Calculated properties

Q: What does r2SCAN+rVV10 give for the (121) surface of LaTaON2 in No. 74?
A: The E_surf is 1.65 J/m^2.